DFT results

HfSiO4 [I41/amd], P on Si's site next to Ti on Hf's site, charge 0, C2v symmetry; r2SCAN; ⟨d(P–O)⟩ over 4 O neighbors of the defect P: 1.537 Å; net μ_spin: 1 Bohr magnetons